Simulation summary

an N dangling bond (backed by two Si and one Ga) near the interface of Si3N4 on the polar faces of Al0.25Ga0.75N, 1.3 Å into the amorphous Si3N4 from interface 1, the metal face, (0001), of Al0.25Ga0.75N against Si3N4
functional: HSE06
remark: one site in one model; the carrier is trapped on other atoms nearby; this method missed its lab check
ε(0/-1) − E_VBM, Al0.25Ga0.75N: 1.27 eV